Al<sub>2</sub>CuZr [P4/mmm, No. 123] by HISS → mean atomic volume 16.3 Å³/atom
NiPt<sub>2</sub>Ru<sub>3</sub> [P4/mmm, No. 123], (100)-plane biaxial strain: +0.75% by optB86b-vdW → mean atomic volume 13.8 Å³/atom